[HSE12s] rutile-type ruthenium(IV) oxide, +1.5% uniaxial strain along [100], other dimensions held: theoretical band gap = 0.00 eV; vs observed: unstrained RuO2 (rutile, P42/mnm): band gap 0 eV (metallic, no gap)
[DD-PBE0] Ag2InGaSe2Te2 (C2), +3% biaxial strain in the (001) plane: theoretical band gap = 0.72 eV
[HSE12s] VWAuPt (Pmmm), on the lattice of VWRhPt: theoretical band gap = 0.00 eV
[HSE06] ScBiS3 (R3c), -0.8% uniaxial strain along [1-100]: theoretical band gap = 2.42 eV
[PBEsol] TaWAl2 (Pm): theoretical band gap = 0.00 eV
[HSE06] rock-salt lanthanum monoselenide (Fm-3m): theoretical band gap = 0.00 eV; vs observed: band gap 0 eV (NaCl type, a metal, no gap)
[WC] Sc2HfCu (P4/mmm): theoretical band gap = 0.00 eV
[PBEsol] ordered Hf0.75Zr0.25O2 (P-43m): theoretical band gap = 4.23 eV
[HSE06] ordered Mg0.75Zn0.25O (R-3m), +0.8% uniaxial strain along [1-100]: theoretical band gap = 5.14 eV
[AM05] Al3Rh2 (P-3m1): theoretical band gap = 0.00 eV
[HSE06] ordered AlP0.75As0.25 (R3m), -1.5% biaxial strain in the (0001) plane: theoretical band gap = 1.86 eV
[DD-r2SCANH] Tl2KGaF6 (Fm-3m): theoretical band gap = 7.66 eV